{"formula": "C4Si5", "sg": "I4_1/amd", "case": "no spin", "xc": "r²SCAN", "mass per unit volume [g/cm³]": 3.13, "energy of cohesion [eV atom⁻¹]": 6.09, "N(EF) [per eV per atom]": 0.101}
{"formula": "NbNi4Zn", "sg": "F-43m", "xc": "r²SCAN", "mass per unit volume [g/cm³]": 9.01, "formation energy ΔEcp relative to the most competing phases [meV atom⁻¹]": 74, "energy of cohesion [eV atom⁻¹]": 4.62, "N(EF) [per eV per atom]": 0.72}
{"formula": "B6NbTi2", "sg": "P6/mmm", "xc": "r²SCAN", "mass per unit volume [g/cm³]": 5.34, "formation energy ΔEcp relative to the most competing phases [meV atom⁻¹]": -6, "energy of cohesion [eV atom⁻¹]": 6.87, "N(EF) [per eV per atom]": 0.22}
{"formula": "C2MoZr", "sg": "R-3m", "xc": "PBEsol", "mass per unit volume [g/cm³]": 7.82, "formation energy ΔEcp relative to the most competing phases [meV atom⁻¹]": 37, "N(EF) [per eV per atom]": 0.14}
{"formula": "Nb2TaTe", "sg": "P4/nmm", "xc": "r2SCAN+rVV10", "mass per unit volume [g/cm³]": 9.91, "formation energy ΔEcp relative to the most competing phases [meV atom⁻¹]": 8, "energy of cohesion [eV atom⁻¹]": 6.30, "N(EF) [per eV per atom]": 0.76}
{"formula": "Ba3Bi2O", "sg": "Cmcm", "xc": "r2SCAN+rVV10", "mass per unit volume [g/cm³]": 6.67, "formation energy ΔEcp relative to the most competing phases [meV atom⁻¹]": 58, "energy of cohesion [eV atom⁻¹]": 4.09, "N(EF) [per eV per atom]": 0.19}
{"formula": "HMo4N2", "sg": "I-4m2", "xc": "r²SCAN", "mass per unit volume [g/cm³]": 9.30, "formation energy ΔEcp relative to the most competing phases [meV atom⁻¹]": 117, "energy of cohesion [eV atom⁻¹]": 5.16, "N(EF) [per eV per atom]": 0.55}
{"formula": "Os3RuSi4", "sg": "R3", "xc": "r²SCAN", "mass per unit volume [g/cm³]": 12.18, "formation energy ΔEcp relative to the most competing phases [meV atom⁻¹]": -4}